| Crystal | Symmetry | Theory | Polycrystalline transverse sound velocity [km s⁻¹] | Debye temperature derived from elastic moduli [K] |
|---|---|---|---|---|
| Pd<sub>4</sub>Cd<sub>3</sub>Ag<sub>2</sub> | Immm | MACE-MPA-0 (machine-learned potential) | 1.768 | 228.4 |
| Al<sub>10</sub>AsP<sub>7</sub>Sb<sub>2</sub> | Pm | PET-OMat-S (machine-learned potential) | 3.204 | 406.0 |
| Cu2Ag2EuSrGe4 | C222, #21 | MACE-MPA-0 (machine-learned potential) | 2.007 | 244.7 |
| Zn<sub>2</sub>Ge<sub>2</sub>SbP<sub>3</sub> | C2 | PET-OMat-S (machine-learned potential) | 2.988 | 349.2 |
| Pd<sub>6</sub>MgIn | Cmmm | r2SCAN | 2.080 | 278.8 |
| Li2Ga2SeTe3 | C2 | PBEsol | 1.704 | 187.5 |
| Rb2TeSe2 | Cmc21 | PBEsol | 1.629 | 167.4 |
| Hf<sub>4</sub>TaNb<sub>3</sub>N<sub>4</sub> | I4mm | PBEsol | 2.977 | 412.2 |